ωB97X-D3(BJ) predicts that gaseous TiCl2Br⁻ (triplet, anion of: bromodichlorotitanium) has a length of the shortest bond between central Ti and ligand Cl of 2.327 Å, a longest Ti–Cl distance from the central atom to a ligand of 2.340 Å, a titanium–bromine distance of 2.506 Å, a smallest ∠(Br–Ti–Cl) of 113 degrees, a max. bond angle Br-Ti-Cl of 123 degrees and a Cl–Ti–Cl valence angle of 125 degrees.

ωB97X-D3(BJ) predicts that gaseous TiCl4(OH2)⁻ (doublet, anion of: aquatetrachlorotitanium) has a length of the shortest bond between central Ti and ligand Cl of 2.279 Å, a longest Ti–Cl distance from the central atom to a ligand of 2.346 Å, a titanium–oxygen distance of 2.323 Å, a minimum bond angle θ(Cl–Ti–Cl) of 98 degrees, a largest Cl–Ti–Cl bond angle of 122 degrees and a smallest ∠(Cl–Ti–O) of 78 degrees.

ωB97X-D3(BJ) predicts that gaseous TiCl4(PMe3)⁺ (doublet, cation of: tetrachloro(trimethylphosphine)titanium) has a length of the shortest bond between central Ti and ligand Cl of 2.123 Å, a longest Ti–Cl distance from the central atom to a ligand of 2.172 Å, a titanium–phosphorus distance of 3.299 Å, a minimum bond angle θ(Cl–Ti–Cl) of 109 degrees, a largest Cl–Ti–Cl bond angle of 110 degrees and a smallest ∠(Cl–Ti–P) of 70 degrees.

ωB97X-D3(BJ) predicts that gaseous TiCl3(OH)⁺ (doublet, cation of: trichloro(hydroxo)titanium) has a length of the shortest bond between central Ti and ligand Cl of 2.113 Å, a longest Ti–Cl distance from the central atom to a ligand of 2.256 Å, a titanium–oxygen distance of 1.703 Å, a minimum bond angle θ(Cl–Ti–Cl) of 72 degrees, a largest Cl–Ti–Cl bond angle of 116 degrees and a ∠Cl–Ti–O of 115 degrees.